| Formula | Functional | Remark | Reaction energy for separately adsorbed reactants and products [eV] |
|---|---|---|---|
| loss of one H atom from adsorbed NH₂NH to the Rh(111) surface, leaving NHNH* and H* | rev-vdW-DF2 | not checked against measurements | 0.27 |